{"compound": "TaHf2NbGe4", "space_group": "Pmmm", "system": "+1.2% biaxial strain in the (001) plane", "method": "PBEsol", "unit-cell edge length a [Å]": 3.793, "length of lattice vector b [Å]": 4.883, "lattice parameter c [Å]": 7.565, "crystal density [g/cm3]": 10.92, "mean nearest-neighbor separation [Å]": 2.662, "shortest Ge–neighbor distance in the first coordination shell [Å]": 2.644}